compound  space group  case  theory  remark  result
OsSi4As4  P1  -  r2SCAN  -  crystal density 5.888 g/cc; mean NN distance 2.343 angstrom; cell length a 5.152 angstrom; length of lattice vector b 5.869 angstrom; unit cell dimension c 6.417 angstrom; mean distance between the arsenic site and the 4 closest atoms 2.431 angstrom
Li2TlGaTe4  I-4  +2% uniaxial deformation along [001], cell otherwise fixed  r2SCAN  without LO-TO splitting  top zone-centre optical mode 317 cm-1
SrInClBr2  P21/m  +1.2% biaxial strain parallel to (001)  WC  -  computed direct band gap 2.931 eV
Ca4LaB3O10  Cm  at a pressure of 7.5 GPa  GW (G0W0 from HSE06)  -  computed electronic band gap 7.28 eV
SrAu5  P6/mmm  same cell size and shape as SrPt5  PBEsol  -  resistivity ρ at 300 K 13.9 micro-ohm cm
Sn2Ge5C  Cmm2  -  r2SCAN  -  ΔHf 0.36 eV atom⁻¹
Sc2MnNi2Sn  P-3m1  -  PBEsol  -  average volume per atom 15.5 Å^3/atom
Ta2Ti3CN4  P-6m2  -  PBEsol  -  ΔHf -1.26 eV atom⁻¹